DFT results

adsorbed N₂O on a dried amorphous SiO₂ surface having strained, exposed Si atoms and 1.4 free OH groups per nm², coverage 0.69 per nm², intact by RPBE-D3//r2SCAN+rVV10 (remark: the same calculation in r2SCAN+rVV10 missed its lab check; one small patch, and a learned potential made the glass; the surface is metastable, as it has a lower form) → adsorption energy (negative if bound) -0.19 eV
CF₂ on H-terminated Si(110), all top-layer Si dangling bonds capped by H, coverage 0.80 per nm², intact by r2SCAN+rVV10 (remark: not checked against measurements; at best metastable, as a reacted form is lower in r2SCAN+rVV10; a bond of the surface opens) → adsorption energy (negative if bound) -0.28 eV
Cl₂ precursor or reactant on an unpassivated α-Al₂O₃(0001) surface, coverage 0.73 per nm², intact by HSE06-D3//r2SCAN+rVV10 (remark: not checked against measurements; at best metastable, as a reacted form is lower in r2SCAN+rVV10) → adsorption energy (negative if bound) -0.56 eV
cyclo[C(CCH)CHCHCHCHCH] adsorbed on Mo(110) precovered with 10.7 O per nm², 1.12 nm² cell by optB88-vdW//rev-vdW-DF2 (remark: the same calculation in rev-vdW-DF2 missed its lab check on clean surfaces; the layer rearranges into a higher form than its reference, and a lower one may exist; the layer has a lower arrangement that the search missed) → adsorption energy (negative if bound) -3.53 eV, change in adsorption energy from the clean surface (positive if weaker) 1.67 eV
CH₂CHCHO(ads) on Ru(0001) by RPBE//rev-vdW-DF2 (remark: the same calculation in rev-vdW-DF2 missed its lab check) → adsorption energy (negative if bound) -1.05 eV, formation energy (against CH4(g), H2O(g) and H2(g)) 3.78 eV
CHF₃ on amorphous HfO₂ with 6.7 OH/nm², coverage 0.84 per nm², intact by RPBE-D3//r2SCAN+rVV10 (remark: not checked against measurements; one small patch, and a learned potential made the glass) → adsorption energy (negative if bound) -0.46 eV
TiI₄* on N/Ti-terminated TiN(100) by optB88-vdW//rev-vdW-DF2 (remark: the same calculation in rev-vdW-DF2 missed its lab check; an adsorbed state has a lower form, perhaps behind a barrier) → adsorption energy (negative if bound) -2.16 eV, formation energy (against Ti(s), HI(g) and H2(g)) -6.91 eV
acetic acid adsorbed on fluorinated anatase TiO2(101), with 5.2 terminal F and 5.2 bridging F per nm², coverage 0.86 per nm², intact by r2SCAN+rVV10 (remark: not checked against measurements) → adsorption energy (negative if bound) -0.72 eV